Simulation summary

Within r2SCAN meta-GGA, substitutional Ti on the Ir site at the Σ3 (112)[1-10] symmetric tilt grain boundary of CsCl-type IrAl (Ir substitutional site, 1.4 Å off the boundary plane, 1 solute/0.88 nm²) (remark: not checked against measurements) is found to have a solute segregation energy, referenced to a substitutional site in bulk IrAl (negative values favour segregation) of -0.50 eV.